DFT results

Al₂GaMg₂ [P2/m, #10], (0 0 1) surface plane, 20.7 Å thick / DFT (PBEsol) / work function 4.02 eV
Sn₄Co₃ [R3̄m, #166], (0001) surface plane, 8.8 Å thick / DFT (PBEsol) / work function 4.10 eV
La6CO5 [C2/m], (010) surface, 5.5 Å film / r2SCAN+D3(BJ)-ATM / work function 2.51 eV
Al₂Cu₂Ag [P4/mbm, #127], (1 0 1) surface plane, 10.3 Å thick / DFT (PBEsol) / work function 4.60 eV
CuAu₅ [Cmmm, #65], (0 1 0) surface plane, 12.2 Å thick / HSE06 hybrid DFT / work function 4.81 eV
Zn₂RuTi₃, (101) film, slab thickness ca. 9 Å, Miller indices {310} in the underlying cubic lattice, Zr substitution at the outermost Ti positions / WC (remark: doubtful) / work function 3.11 eV
MgRhSb [F-43m], (110) surface, 6.6 Å film / HISS / work function 4.31 eV
Pd₂La₂SiAs [P6̄m2, #187], (112̄0) surface plane, 8.6 Å thick / HSE06 hybrid DFT / work function 3.79 eV
PtIrLaSi₂ [P4/nmm, #129], (1 0 0) surface plane, 6.3 Å thick / mBEEF / work function 4.10 eV
Al₄Pd₅Mg [P4/mmm, #123], (1 0 1) surface plane, 8.9 Å thick / r2SCAN+SOC / work function 4.14 eV
Al₄Cu₂Ti₃ [C2/m, #12], (0 0 1) surface plane, 13.5 Å thick / HSE06 hybrid DFT / work function 4.21 eV
Ni₆Pd₂N [Fm3̄m, #225], (1 1 1) surface plane, 8.4 Å thick / HSE06 hybrid DFT / work function 5.13 eV